r²SCAN+D4 gives Mg8Sb3AsN2 [Amm2] (remark: doubtful: it includes the strain energy of another functional's geometry) an alloy formation enthalpy from the I4/mmm parent compounds Mg4Sb2N and Mg4As2N of 11.59 meV per atom.